Simulation summary

Cs2TlScBr6 (Fm-3m); r2SCAN+rVV10; B$_{0}$ 20 GPa
CsAgCl$_{2}$ (I$\bar{4}$m2, tetragonal); r2SCAN; heat of formation -1.43 eV atom⁻¹